Crystal, Space group, Theory, Result
Ag3Mg2SbO6, P3112, r²SCAN, mean on site force constant (Ag) 134 N/m; mean on site force constant (Mg) 170 N/m; mean on site force constant (Sb) 579 N/m; mean on site force constant (O) 222 N/m
MgP2, Pna21, r²SCAN, mean on site force constant (Mg) 96 N/m; mean on site force constant (P) 187 N/m
orthorhombic Ca2InN, #63, r²SCAN, mean on site force constant (Ca) 109 N/m; mean on site force constant (In) 51 N/m; mean on site force constant (N) 116 N/m
orthorhombic BaAlH5, #33, r²SCAN, mean on site force constant (Ba) 69 N/m; mean on site force constant (Al) 241 N/m; mean on site force constant (H) 69 N/m
triclinic ZrF4, #2, r²SCAN, mean on site force constant (Zr) 420 N/m; mean on site force constant (F) 139 N/m
MgV2O6, C2/m, r²SCAN, mean on site force constant (Mg) 114 N/m; mean on site force constant (V) 705 N/m; mean on site force constant (O) 267 N/m
monoclinic Ge2SiAs3, #12, r2SCAN+rVV10, mean on site force constant (Ge) 195 N/m; mean on site force constant (Si) 209 N/m; mean on site force constant (As) 155 N/m
monoclinic BaP4O11, #14, r²SCAN, mean on site force constant (Ba) 106 N/m; mean on site force constant (P) 1037 N/m; mean on site force constant (O) 400 N/m
Er3CuGeS7, P63, r²SCAN, mean on site force constant (Er) 115 N/m; mean on site force constant (Cu) 114 N/m; mean on site force constant (Ge) 272 N/m; mean on site force constant (S) 138 N/m
CsCl-type RuSi, Pm-3m, r²SCAN, mean on site force constant (Ru) 264 N/m; mean on site force constant (Si) 156 N/m
rhombohedral MnSiF6, #148, r2SCAN+U, mean on site force constant (Mn) 158 N/m; mean on site force constant (Si) 623 N/m; mean on site force constant (F) 185 N/m
monoclinic BaMnP2O7, #14, r2SCAN+U, mean on site force constant (Ba) 102 N/m; mean on site force constant (Mn) 146 N/m; mean on site force constant (P) 1012 N/m; mean on site force constant (O) 345 N/m
monoclinic KNaZnP2O7, #14, r²SCAN, mean on site force constant (K) 25 N/m; mean on site force constant (Na) 67 N/m; mean on site force constant (Zn) 201 N/m; mean on site force constant (P) 1026 N/m; mean on site force constant (O) 357 N/m
orthorhombic SrCu3O4, #65, r²SCAN, mean on site force constant (Sr) 103 N/m; mean on site force constant (Cu) 242 N/m; mean on site force constant (O) 168 N/m
orthorhombic Ca2LaTaN4, #31, r²SCAN, mean on site force constant (Ca) 140 N/m; mean on site force constant (La) 185 N/m; mean on site force constant (Ta) 596 N/m; mean on site force constant (N) 206 N/m
MgMnSe2, R3m, r2SCAN+rVV10, mean on site force constant (Mg) 102 N/m; mean on site force constant (Mn) 102 N/m; mean on site force constant (Se) 115 N/m